With HSE06, we obtain for Ba4Mg2B3C9O15N9 in P1 a net magnetic moment μ of 0.0 μB/atom.
With linear response in r²SCAN, we obtain for Be1 Co3 Si4 in R3m an EPC constant λ of 0.61.
Calculations on Co1 Fe3 Ge4 in R3 with r2SCAN yield a compression modulus of 133 GPa.
With r2SCAN, we obtain for ordered K2AgIn0.25Al0.75As2 in P222 a high-frequency dielectric constant ε∞ (r2SCAN) of 7.67.
Calculations on Ga6 N5 O1 in P3m1 (wavelength: 555, thickness: 200) with PBEsol yield a CIELAB b* of 3, a chroma in the L*a*b* color space of 10, a solar absorptance αs (flat surface) of 79 %, a light transmittance τv of a layer of thickness 200 nm under daylight illumination of 12 %, a width of the photon-energy range with indefinite permittivity of 0.05 eV and a difference in reflectivity between polarization directions at a wavelength of 555 nm of 11 points.
With HSE06, we obtain for Al1 K1 Mg1 P2 in P3m1 (temperature: 300) a κL,c (300 K, BTE, HSE06) of 2.28 W/m·K.
Calculations on Ga10 Ge13 Sr4 in I-43m (element: Sr) with a learned potential, harmonic, on a structure that the potential relaxed and DFT didn't yield a frequency of the softest zone-centre optic mode with a machine-learning interatomic potential (negative when imaginary) of 48 1/cm, a highest Γ-point phonon frequency without LO-TO splitting (machine-learning potential) of 260 1/cm, a MLIP-predicted frequency of the softest cell-doubling mode (negative for an unstable mode) of 39 1/cm, a most negative phonon frequency (MLIP, 0 if no imaginary modes) of 0 1/cm, an upper limit of the phonon spectrum predicted by an ML potential of 260 1/cm and a MLIP-predicted mean phonon wavenumber of 144 1/cm.
Calculations on the (10-13) B1 C1 Sc1 surface in P6_3/mmc with r2SCAN yield a work function φ of 3.4 eV.